* monoclinic HfO₂ in P2₁/c, N atom occupying an O lattice site next to a N atom occupying an O lattice site, charge +3, spin 1/2, on the O site with 3 Hf at a mean 2.08 Å and the O site with 3 Hf at a mean 2.08 Å, about C1 symmetry, nucleus: Hf with 5 O at 2.00 to 2.11 Å and 2 N at 2.28 to 2.33 Å, 2.28 Å from the atom with the most spin: DD-PBE0 on HSE06 geometries (remark: the isotropic part lacks core polarization) isotropic ¹⁷⁷Hf hyperfine coupling a -26.2 MHz, axial ¹⁷⁷Hf hyperfine coupling b (A∥ = a + 2b) 10.3 MHz